Simulation summary

compound & symmetry & measured & functional & B_0 [GPa] \\
\hline
LiF & Pnma, no. 62 & LiF (Fm-3m): bulk modulus 66.5 GPa (ultrasonic) & r2SCAN & 46 \\
Tl2Cd13Te16 & P-4m2, no. 115 & - & r²SCAN+rVV10 & 37 \\
PdInSb & Aem2, no. 39 & - & r2SCAN & 91 \\
Al3AsP2 & Cmc21 & - & r²SCAN+rVV10 & 87 \\